First-principles data

- HfTaRe (001) (Imma): r2SCAN surface energy 3.21 J/m2
- Ag$_{2}$HgGeSeS$_{3}$ (110) (Pc): r2SCAN surface energy 0.21 J/m2